DFT results

Q: What does PBE0 give for orthorhombic Ba$_3$ZrTi$_2$O$_9$ [Cmm2, orthorhombic]?
A: The calculated min. direct gap is 4.708 eV.

Task: estimate the BLYP result for a sheet of Sb$_2$S$_3$ (uniaxial Δa/a$_0$ = +1.6%, with a the shortest lattice vector).
Answer: calculated min. direct gap 1.134 eV

Task: estimate the PBE0@PBE result for InAlSb2 [P-4m2].
Answer: calculated min. direct gap 1.784 eV

Q: What does DFT-PBE give for monoclinic ScInN$_2$ [C2/m, monoclinic]?
A: The calculated min. direct gap is 1.467 eV.